Simulation summary

SiH₃Cl* → SiH₂Cl* + H* on CoSi₂(111), Si-terminated, 3.6 CO nm⁻² precoverage, 1.12 nm² cell / RPBE//rev-vdW-DF2 (remark: DFT didn't follow the whole path; the reactant is unbound in this method, so this means little) / energy barrier for the surface reaction from the adsorbed initial state 0.86 eV
reaction MoO2(acac)2* → MoO2(acac)* + acac* on Mo(110) precovered with 11.4 Si per nm², 1.75 nm² cell, acac: acetylacetonate / RPBE//rev-vdW-DF2 (remark: the barrier may be too high, as the path starts above the reactants' lowest state; DFT didn't follow the whole path) / energy barrier for the surface reaction from the adsorbed initial state 1.80 eV / apparent activation barrier, referenced to the gas-phase reactant 0.18 eV
the reaction Si2H6* → 2 SiH3* on Si-terminated tetragonal MoSi2(112) precovered with 3.6 (Cp) per nm², 1.65 nm² cell / r²SCAN+rVV10//rev-vdW-DF2 (remark: the same calculation in rev-vdW-DF2 missed its lab check on clean surfaces' barriers; the barrier may be too high, as the path starts above the reactants' lowest state; the layer rearranges into a higher form than its reference, and a lower one may exist; the search may have missed a lower arrangement of the layer) / energy barrier for the surface reaction from the adsorbed initial state 1.58 eV / apparent activation barrier, referenced to the gas-phase reactant 1.25 eV
reaction Hf(CH3)(NH3)Cp2* → Hf(CH3)Cp2* + NH3* on Hf/N-terminated HfN(100) / rev-vdW-DF2 (remark: this method missed its lab check) / energy barrier for the surface reaction from the adsorbed initial state 0.44 eV